DFT results

Task: estimate the RPBE result for Ti-site Cu at the Σ5 (210)[001] symmetric tilt grain boundary of cubic rock-salt TiN (one solute atom per 0.80 nm²) (remark: not checked against measurements; the solute relaxes over 1 Å off that site).
Answer: segregation energy from a substitutional site in bulk TiN (negative if bound) (most stable site) -0.88 eV